Simulation summary

crystal & space group & system & functional & remark & result \\
\hline
trigonal B$_{4}$Pt$_{6}$Sr & P$\bar{3}$m1 & - & r²SCAN & - & field gradient Vzz (Pt) 26.9 ×10²¹ V/m²; field gradient's asymmetry (Pt) 0.21 \\
rhombohedral Bi$_{4}$S$_{3}$Te$_{3}$ & R3m & electrons as charge carriers & r2SCAN with spin–orbit coupling & The undoped crystal's own electrons and holes change the coefficient by 10 μV/K or more up to 10¹⁹ per cm³ at 300 K, up to 10²⁰ at 600 K and up to 10²⁰ at 900 K, and the second set's often at heavier doping and lower temperature too. Those values, of which some even have their sign reversed, hang on the gap, and on giving electrons and holes the same relaxation time. r2SCAN usually makes a gap too narrow. HSE06 gives these bands a gap of 0.03 eV & Seebeck coefficient at 600 K (doping 1e+18 per cm³) 8 μV/K; Seebeck coefficient at 600 K (doping 1e+19 per cm³) -14 μV/K \\
Au2S & Pn-3m & - & r²SCAN & - & field gradient Vzz (Au) -51.6 ×10²¹ V/m²; field gradient's asymmetry (Au) 0.00; quadrupole coupling size (Au) 683 MHz; highest NQR line (Au) 341 MHz \\
rhombohedral AuNa$_{3}$S$_{2}$ & R$\bar{3}$c & - & r²SCAN & - & quadrupole coupling size (Au) 810 MHz; highest NQR line (Au) 405 MHz \\
orthorhombic As$_{2}$BaPd & Cmcm & holes & r2SCAN with spin–orbit coupling & The undoped crystal's own electrons and holes change the coefficient by 10 μV/K or more up to 10²¹ per cm³ at 300 K, up to 10²¹ at 600 K and up to 10²¹ at 900 K, and the second set's often at heavier doping and lower temperature too. Those values, of which some even have their sign reversed, hang on the overlap, and on giving electrons and holes the same relaxation time. r2SCAN can close a real gap & Seebeck coefficient at 300 K (doping 1e+18 per cm³) 4 μV/K; Seebeck coefficient at 300 K (doping 1e+19 per cm³) 4 μV/K; Seebeck coefficient at 300 K (doping 1e+20 per cm³) 4 μV/K \\
monoclinic Au$_{6}$MnPt$_{2}$ & C2/m & - & r²SCAN & - & field gradient Vzz (Pt) -5.30 ×10²¹ V/m²; field gradient's asymmetry (Pt) 0.03 \\
LaZnGe & I41md & - & r²SCAN & - & plasma frequency 1.89 eV; rms Fermi velocity 2.88 ×10⁵ m/s; resistivity times mean free path 43.1 ×10⁻¹⁶ Ω m²; lowest plasma frequency 1.85 eV; highest plasma frequency 1.92 eV; resistivity times mean free path along best axis 40.6 ×10⁻¹⁶ Ω m² \\
Ag4SiO4 & P42/n & Al on Si's site, in equilibrium with the phases into which the crystal would decompose & r2SCAN with HSE06 band edges & - & formation energy with Fermi level in mid gap 0.98 eV \\
FeCo14Ge & P4/mmm & - & r2SCAN with spin–orbit coupling & - & orbital moments (spins along c, Fe) 0.055 μB; orbital moments (spins along a, Fe) 0.058 μB \\
MoP & P-6m2 & dilute O solute on P's site & r²SCAN & with a chemical potential of -1.42 eV for the replaced atom & heat of solution from its element -0.70 eV \\
orthorhombic CuNiS$_{4}$Sn & Imma & - & r2SCAN with spin–orbit coupling & - & magnetic anisotropy constant 0.047 MJ/m³; magnetic anisotropy energy 0.038 meV per magnetic atom \\
rhombohedral CdCs$_{2}$F$_{12}$Hg$_{3}$ & R$\bar{3}$m & - & r²SCAN & - & field gradient Vzz (Hg) -6.95 ×10²¹ V/m²; field gradient's asymmetry (Hg) 0.31 \\